{"formula": "O2PdRb2", "sg": "Cmc21", "xc": "r2SCAN", "E_f [eV per atom]": -1.11}